Computed values

Ga vacancy with added 2 H near the interface of Si3N4 on the polar faces of Al0.25Ga0.75N, 3.2 Å into the Al0.25Ga0.75N from interface 1, the metal face, (0001), of Al0.25Ga0.75N against Si3N4 | r2SCAN (remark: one site in one model; the defect moves or rebonds away from this site; not checked against measurements) | binding energy (positive if bound) relative to 2 separate atoms of interstitial H 5.8 Å into the Al0.25Ga0.75N (Fermi level at the VBM of Al0.25Ga0.75N): 1.79 eV